Simulation summary

1. CHCN(ads) on CoSi₂(111) with Si termination: rev-vdW-DF2 shortest bond from adsorbate C to surface Si 1.89 Å, shortest bond from adsorbate C to surface Co 2.14 Å, shortest bond from adsorbate N to surface Si 1.85 Å, C-H bond length within the adsorbate 1.10 Å, C-C bond length within the adsorbate 1.36 Å, C-N bond length within the adsorbate 1.23 Å